formula & symmetry & system & method & remark & result \\
\hline
unsupported 8-cation-layer ZrO$_{2}$ (111) slab cleaved from the cubic Fm-3m phase & - & symmetry-restricted, without adsorbates & r²SCAN on r²SCAN+rVV10 geometries & not checked against measurements; keeps its phase only while its symmetry is held & surface energy σ (mean of both faces) 1.03 J/m2; energy with respect to the bulk monoclinic (P21/c) phase 347.9 meV per cation; abs. face-to-face vacuum-level offset 0.00 eV \\
polar orthorhombic (Pca2_1) ZrO$_{2}$, La on 3.12% of cation sites, Ga on 3.12% of cation sites, compensating O vacancies on 1.56% of O sites & - & stress-free, Zr$_{30}$LaGaO$_{63}$ SQS supercell, one configuration & r²SCAN+rVV10 & - & mean La charge state from Bader partitioning, positive for electron loss 2.12 e; mean Zr charge state from Bader partitioning, positive for electron loss 2.68 e; mean Ga charge state from Bader partitioning, positive for electron loss 1.99 e; mean O charge state from Bader partitioning, positive for electron loss -1.34 e \\
clean (0001) facet of Ru & - & reaction Hf(NMe2)4 → C8H23HfN4* + H* (by C-H scission; Hf(NMe2)4 = tetrakis(dimethylamido)hafnium) at a full inhibitor layer of 1,2,4-triazole (bound by triazole → C2H3N3*; 3.8 per nm²), less one molecule per cell,, supercell area 1.57 nm², p$_{gas}$ = 10 Pa & transition-state theory on r²SCAN+rVV10 & not checked against measurements; an unconfirmed saddle; assumes that the H is carried off; with estimated vibrations & log10 of the site-normalized net reaction rate in s⁻¹ at 150 °C, with competing channels neglected 2.2; log10 of the site-normalized net reaction rate in s⁻¹ at 250 °C, with competing channels neglected 0.5; log10 of the site-normalized net reaction rate in s⁻¹ at 350 °C, with competing channels neglected -0.6 \\
pristine m-HfO$_{2}$(001) & - & ordered monolayer of the sulfonic acid C8H18O3S (R-SO3H → RSO3* + H*, R = octyl, H* on a surface anion), packing density 2.53 molecules/nm², 2 per supercell & optB88-vdW on rev-vdW-DF2 geometries & this kind of calculation missed its lab check; such changes were mostly too negative; includes a rearrangement of the surface & vacuum level shift ΔE$_{vac}$ on coating, excluding band bending -1.32 eV \\
α-cristobalite SiO2(101) with 4.9 single silanols per nm² & - & band of the bend of OH bonded to Hf and Si (mixed with the Si-O stretch of O bonded to Hf and Si; 2 modes per cell) at the reacting site after the step O-HfCl3* + NH3 → O-HfCl2(NH2)* + HCl (earlier: HfCl4 binds at O-H and loses Cl as HCl), 1.6 nm² cell & DFT-PBEsol & not checked against measurements; the product may have lower forms; rough, from few k-points & total in-plane IR intensity per cell (both components added) 440 km/mol \\
hexafluoroacetylacetone (enol) adsorbed on amorphous Al2O3 with 7.2 OH per nm² & - & undissociated, 0.90 molecules/nm² & r²SCAN+rVV10 & one small patch, and a learned potential made the glass; the surface is metastable, as it has a lower form & distortion energy of the surface on adsorption 0.53 eV; distortion energy of the adsorbate, E$_{dist}$,ads 0.77 eV; interaction energy between the deformed adsorbate and the deformed surface -2.68 eV; nonlocal vdW term of the adsorption energy -0.47 eV \\
cubic AlSb (aluminium antimonide) & F$\bar{4}$3m & non-dissociated screw dislocation, Burgers vector 1/2⟨110⟩, line along ⟨110⟩, core structure: glide set, reconstructed with a double period, dipole array with cores 21 Å apart & DFT-r2SCAN & not checked against measurements & minimum aluminum-antimony bond length at the dislocation core 2.62 Å; maximum Al–Sb bond length at the dislocation core 2.82 Å; Sb–Sb bond distance in the core 3.00 Å; Al–Al bond distance in the core 2.72 Å \\
gas-phase dissociation AlH(NEtMe2) → Al(NEtMe2) + H & - & - & B2GP-PLYP-D3(BJ)//ωB97X-D3(BJ) & not checked against measurements & bond dissociation energy (BDE) at 0 K 3.03 eV \\
zincblende SiGe & - & F$_{\mathrm{i}}$-O$_{\mathrm{i}}$, an ordered alloy, charge +1, atom: O with 1 Si at 1.61 Å and 1 Ge at 1.85 Å, part of the defect & PBEsol ΔSCF on r²SCAN geometries & such values missed their lab check; one k-point can split like atoms by about 0.3 eV & O 1s binding energy minus that of interstitial oxygen in charge state 0 0.64 eV \\
InGaZnO$_{4}$ (amorphous) & - & In atom (with a share of the trapped electrons; neighbours O at 2.17, 2.20, 2.22 and 2.25 Å; nearest metal In at 2.84 Å; 2.03 Å from the defect) at an O vacancy (charge 0; the missing O was bonded to 2 In, 1 Ga and 1 Zn; nearest metals In at 2.0 Å, In at 2.1 Å, Ga at 2.4 Å, Zn at 2.4 Å and In at 3.2 Å) & HSE06 on r²SCAN geometries & such values missed their lab check, which had only other elements; a learned potential made the glass; the sign means little, as η is near 1 & ¹¹⁵In quadrupole coupling C_Q (eQV_zz/h) -211 MHz; quadrupole asymmetry parameter η 0.99 \\
an O vacancy in a stack of amorphous Al2O3 between TiN(001) electrodes with 5.2 more O per nm² & - & 3.8 Å from the electrode's outer plane at interface 2, in the amorphous Al2O3, at a site bonded to 3 Al, 8.6×10¹³ per cm² & DFT-r2SCAN & one site in one model; includes a wider rearrangement of the stack; not checked against measurements & E$_{f}$ at the electrode's E$_{F}$ (O$_{2}$ molecule reference) 4.87 eV; scavenging energy for moving this site's O to an interstitial site inside the electrode (negative = favourable) 6.37 eV; scavenging energy for moving this site's O into an existing N vacancy in the electrode (negative = favourable) 0.01 eV \\
uncovered (110) face of molybdenum & - & surface Mo atom (bonded to 10 Mo, and to N of the adsorbate; 0.1 Å above the adsorbate-free surface's top heavy atom) beside intact adsorbed HNMe2, surface coverage 0.89 nm⁻² & r²SCAN ΔSCF on r²SCAN+rVV10 geometries & its lab check passed, but had no case like this & BE(Mo 3d5/2) relative to the Fermi edge with single-line experimental calibration 227.84 eV; Mo 3d5/2 BE shift from the substrate signal -0.05 eV; initial-state component of the Mo 3d5/2 binding energy shift with respect to the substrate line 0.09 eV; final-state contribution to the Mo 3d5/2 core-level shift relative to the substrate peak -0.14 eV \\
4H-carborundum & P6$_{3}$mc & B$_{\mathrm{C}}$-V$_{\mathrm{C}}$, 4H polytype, charge 0, spin 1/2, on the quasi-cubic site of C and the quasi-cubic site of C, about C1 symmetry, nucleus: Si with 3 C at 1.85 to 1.91 Å, with the most spin & PBEsol on HSE06 geometries & - & spin density integrated over the atom's Voronoi cell 0.189 electrons \\
an isolated pair of neutral Ga and Lu atoms & - & lowest electronic state found, relative to the separate atoms & scalar-relativistic ωB97M-V & not checked against measurements & interatomic potential at 1.4 Å 29.60 eV; interatomic potential at 1.5 Å 19.93 eV; interatomic potential at 1.6 Å 13.48 eV; interatomic potential at 1.8 Å 6.040 eV; interatomic potential at 2 Å 2.062 eV; interatomic potential at 2.2 Å 0.015 eV \\
twin boundary in MoP (WC-type, twin plane (11$\bar{2}$5)) & - & - & PBEsol + Landauer transport & the same calculation in r2SCAN missed its lab check on pure metals' clean boundaries & resistance-area product 1.78 fΩ m²; mean probability of electron backscattering at the interface 57.0 %; Landauer G/A 0.3201 ×10¹⁵ S/m² \\
[GeCl$_{4}$(OH)(H$_{2}$O)]⁻(aq) & - & singlet with an octahedral ligand arrangement & ωB97M-V/SMD//B3LYP-D4 with no outer waters & - & Ge IAO atomic charge 1.16 e; ⟨q$_{IAO}$⟩ of the Cl ligands -0.46 e; IAO charge on the hydroxide ligand -0.49 e; net IAO charge on the coordinated water molecule 0.18 e; IAO partial charge of the most positively charged hydrogen atom 0.432 e \\
acid hydrolysis of the Si–C bond in Si(OH)$_{3}$-CH$_{2}$SiH$_{3}$ (a cluster model of SiC or SiCO) by H$_{3}$O⁺ in aqueous solution & - & no further explicit waters, etchant at 1 mol/L, direct path with no adduct & ωB97M-V/C-PCM//B3LYP-D4 & this method missed its lab check; with so few waters the separated reactants lie too high, so the etchant seems too reactive & overall free-energy barrier ΔG‡ (25 °C, largest climb from the reactants or any earlier minimum) 116.5 kJ mol⁻¹; log₁₀(k$_{TST}$/s⁻¹) per bond (25 °C, [etchant] = 1 M) -7.6 \\
zinc-blende InP & F-43m & vacancy of P, charge +2, spin 1/2, about C3v symmetry, nucleus: P with 4 In at 2.55 to 2.56 Å, 6.27 Å from the atom with the most spin, mean of 6 alike & DFT-HSE06 & this charge is never the stable one & spin density integrated over the atom's Voronoi cell 0.004 electrons; site-projected net spin of s character (PAW sphere) 0.001 electrons; atomic p spin population ρ$_{p}$ (PAW sphere) 0.001 electrons \\
hcp calcium metal & P6$_{3}$/mmc & after r2SCAN structural relaxation & PBEsol + Boltzmann transport with a constant mean free path & the same calculation in r2SCAN missed its lab check; the mean Hall coefficient's sign depends on the scattering that is assumed & low-field Hall coefficient R$_{0}$ for H ∥ a at T = 295 K 3.03 ×10⁻¹⁰ m³/C; ordinary weak-field Hall coefficient at 295 K with the field along the c axis (negative for electron-like carriers) 8.16 ×10⁻¹⁰ m³/C; 295 K ordinary Hall coeff. (low field, avg. over directions, − for electrons, + for holes) 4.74 ×10⁻¹⁰ m³/C \\
one Li atom on a perfect, vacancy-free 1T-PtS$_{2}$ ML sheet (freestanding) & - & at the highest point of the minimum-energy path through the sheet & r²SCAN+rVV10 & - & out-of-plane distance from the centre plane of the sheet 0.22 Å; atoms-in-molecules (AIM) charge on Li 0.83 e; Hirshfeld spin population of Li, N↑ − N↓ 0.03 Bohr magnetons; total spin magnetic moment 1 Bohr magnetons; nearest-neighbour Li–S distance 2.03 Å; nearest-neighbour Li–Pt distance 2.10 Å \\
Mo in place of Nb at the 180° domain wall on (11-20) in R3c LiNbO3 & - & the Y wall, charge +1, defect at (0.5, 0.5, 0.5) of the non-polar parent's rhombohedral cell, one defect per 82 Å² of wall & r²SCAN+rVV10 & - & smallest Mo bond length, most stable domain-wall configuration 1.79 Å; Bader charge of Mo at its most stable site at the domain wall 2.88 e; smallest Mo bond length, lower-energy domain 1.79 Å; Bader charge of Mo in its preferred domain 2.88 e \\
an O vacancy near the interface of amorphous Al2O3 on β-Ga2O3(-201) & - & 0.7 Å into the amorphous Al2O3 from interface 2, at a site bonded to 2 Al + 2 Ga & DFT-HSE06 & one site in one model; a lower structure may be missing; this method missed its lab check & (+2/0) charge transition level above the VBM of β-Ga$_{2}$O$_{3}$ 3.77 eV; transition level below conduction band of β-Ga2O3 (+2/0) 0.42 eV; +2/0 CTL referenced to the VBM of amorphous Al$_{2}$O$_{3}$ 3.06 eV; E$_{CBM}$(a-Al$_{2}$O$_{3}$) − ε(+2/0) 2.38 eV \\
cobalt-containing Σ = 7 (321)[$\bar{1}$11] symmetrical tilt boundary in body-centred cubic W & - & solute in place of W, solute density per area 2.66 nm⁻² & DFT-PBEsol & the functionals differ on the solute's moment & Co solute magnetic moment 0.00 Bohr magnetons \\
HfO$_{2}$:Ca (Pca2₁, 6.25% cation-site substitution, 3.12% of O sites vacant for charge balance) & - & (001) growth plane, +2% biaxial strain, disorder represented by a single quasi-random Hf$_{30}$Ca$_{2}$O$_{62}$ supercell & r²SCAN+rVV10 & - & crystal volume per cation-sublattice site 34.41 Å^3; mean polar off-site displacement of the anion sublattice from fluorite 0.248 Å; mean biaxial stress (tension positive) 8.0 GPa \\